Simulation summary

vanadium disilicide (VSi2) (P6222, no. 180), ideal stoichiometry
functional: RPBE + transition-state theory with r2SCAN vibrations
remark: the same calculation in r2SCAN missed its lab check on diffusion in compounds; leaves out a mechanism that could be faster; a lower path may exist
Ea of V net-transport diffusivity (not tracer) at 300 °C, ∥ c: 6.44 eV
log₁₀ of the c-axis V diffusivity for net mass transport (not the tracer diffusivity) in cm²/s at 100 °C: -85.2
log₁₀ of the c-axis V diffusivity for net mass transport (not the tracer diffusivity) in cm²/s at 300 °C: -54.9
log₁₀ of the c-axis V diffusivity for net mass transport (not the tracer diffusivity) in cm²/s at 400 °C: -46.4

TiSi2 (Fddd), free-standing 1.07 nm thick (001) film, with a the shortest axis and c the longest, 5 atomic layers, with 5.1 O atoms/nm² adsorbed in an ordered layer on the top face, 300 K, current along [1-10]
functional: DFT-r2SCAN
remark: not checked against measurements
width-normalized ballistic conductance: 5.32 G₀/nm
ballistic conductance per unit area: 0.387 ×10¹⁵ S/m²
ballistic G/A as a fraction of the bulk value: 0.622
conductivity relative to bulk at the same constant relaxation time: 0.337